Simulation summary

Q: What does LDA give for HfTa2Mo3C6 (No. 6) (remark: doubtful: it includes the strain energy of another functional's geometry)?
A: The E_f is -0.37 eV/atom.

Q: What does PET-OMAD-S (machine-learned potential) give for SnGeSe2S2 (No. 10) (remark: doubtful: it includes the strain energy of another functional's geometry)?
A: The E_f is -0.29 eV/atom.

Q: What does SCAN give for an atomically thin sheet of BiI3 (remark: doubtful: it includes the strain energy of another functional's geometry)?
A: The E_f is -0.62 eV/atom.

Task: estimate the PET-MAD-S 1.6 (machine-learned potential) result for Ga3BP4 (P-43m).
Answer: E_f -0.38 eV/atom

Task: estimate the SCAN result for Ga2AlAsSb2 (No. 156) (remark: doubtful: it includes the strain energy of another functional's geometry).
Answer: E_f -0.22 eV/atom

Q: What does SevenNet-0 (machine-learned potential) give for an atomically thin sheet of Pb2Sn2SeS5 (remark: doubtful: it includes the strain energy of another functional's geometry)?
A: The E_f is -0.37 eV/atom.

Q: What does r2SCAN+rVV10 give for InCu2Sb (P-6m2)?
A: The E_f is -0.05 eV/atom.

Task: estimate the PBEsol result for HfSiC2 (P3m1) (remark: doubtful: it includes the strain energy of another functional's geometry).
Answer: E_f -0.02 eV/atom